{"formula": "monoclinic Ge3Si6C", "sg": "No. 8", "case": "+1.5% [001] uniaxial strain", "xc": "r2SCAN", "E_strain [meV atom⁻¹]": 2.716, "uniaxial tensile stress (negative in compression) [GPa]": 3.078}
{"formula": "PbHg2S3", "sg": "Cc", "xc": "r2SCAN", "remark": "doubtful: the cell's symmetry or starting geometry may have kept it from a lower structure", "formation energy [eV atom⁻¹]": -0.30}